Calculated properties

Q: What does WC give for ordered Si0.5Ge0.125Sn0.375 (P3m1)?
A: The density of states within about 0.4 eV of the Fermi level is 0.057 states/eV per atom.

Q: What does GGA-PBEsol give for Si substituting for Ti in delta′-Ti2N (I41/amd) (12.5% Si)?
A: The density of states within about 0.4 eV of the Fermi level is 0.506 states/eV per atom.

Task: estimate the r2SCAN meta-GGA result for lithium on the copper site in cubic CuKF3 (1 in 7).
Answer: density of states within about 0.4 eV of the Fermi level 0.317 states/eV per atom

Task: estimate the HSE06 hybrid DFT result for a neutral oxygen-site vacancy (next to 1 Mo and 1 Nb) in Mo2NbVO10 (P4mm) (28-atom cell).
Answer: density of states within about 0.4 eV of the Fermi level 0.026 states/eV per atom, spin polarisation near the Fermi level -26.16 %, net spin moment of the cell 2 μB and largest spin moment on one atom 0.742 μB